Calculated properties

| Crystal | Space group | System | Theory | Theoretical widest gap near the Fermi level [eV] | Theoretical gap between filled and empty levels [eV] | lab value |
|---|---|---|---|---|---|---|
| SiO2 | P1 | neutral Li(i) defect, 24-atom cell | r²SCAN | 5.877 | 0.000 | undoped SiO2 (amorphous): band gap 8.9 eV (approximate) |